We ran r²SCAN+rVV10 on octafluorocyclobutane adsorbed on bare monoclinic HfO2(001) (non-dissociative adsorption, θ = 0.95 nm⁻²) (remark: the surface is metastable, as it has a lower form; a bond of the surface opens) and found that its minimum F-Hf distance between adsorbate F and surface Hf is 2.39 Å, its largest change in C–F bond distance upon adsorption is 0.057 Å and its largest C-C bond length change, adsorbed minus free molecule is 0.011 Å.